Computed values

Crystal  Symmetry  Case  Method  Remark  Net spin moment of the cell [μB]  Largest spin moment on one atom [μB]
SnTi2S6  P-3m1  Bi substituting for S (site 1 of 3), 16.7% Bi  LDA (VWN)  doubtful  0.000  0.000